DFT results

crystal & symmetry & method & maximum local magnetic moment [μB] & μ_0M_s [T] & min(E_non-FM) − E_FM [meV per magnetic atom] \\
\hline
OsO2F & Cc & r2SCAN+rVV10 & 0.74 & 0.00 & -91 \\